The (10-1) surface of CsK4BaMg8Ga8(NO)F48·2H2O [P1] was studied in r2SCAN, where its surface energy per unit area equals 0.64 J/m^2.